First-principles data

Q: What does r2SCAN+rVV10 on rev-vdW-DF2 geometries give for an ordered monolayer of the sulfonic acid C6H6O3S (R-SO3H → RSO3* + H*, R = phenyl, H* on a surface anion) on clean rutile SnO$_{2}$ (110) surface (2-molecule cell, 3.11 molecules/nm²) (remark: this kind of calculation missed its lab check; sensitive to the slab's thickness; such changes were mostly too negative)?
A: The work function shift ΔΦ on coating (vacuum-level step, excluding band bending) is -1.64 eV.

Q: What does rev-vdW-DF2 give for an ordered monolayer of the phosphonic acid C18H39O3P (R-PO(OH)2 → RPO3* + H2, R = octadecyl) on clean gold (111) surface (1-molecule cell, 4.58 molecules/nm²) (remark: this kind of calculation missed its lab check; such changes were mostly too negative; without the herringbone reconstruction)?
A: The work function shift relative to the uncoated surface is -0.06 eV.

Task: estimate the optB88-vdW on rev-vdW-DF2 geometries result for an ordered monolayer of the carboxylic acid C8H8O2 (R-COOH → RCOO* + H*, R = benzyl, H* on a surface anion) on pristine AlN(10$\bar{1}$0) (2-molecule cell, 2.59 molecules/nm²) (remark: this kind of calculation missed its lab check; such changes were mostly too negative).
Answer: work function shift ΔΦ on coating (vacuum-level step, excluding band bending) -1.42 eV

Task: estimate the optB88-vdW on rev-vdW-DF2 geometries result for an ordered monolayer of the carboxylic acid C12H24O3 (R-COOH → RCOO* + ½ H2, R = 11-hydroxyundecyl) on clean platinum (111) surface (1-molecule cell, 3.75 molecules/nm²) (remark: this kind of calculation missed its lab check; such changes were mostly too negative; noisy by about 0.05 eV).
Answer: work function shift relative to the uncoated surface -1.66 eV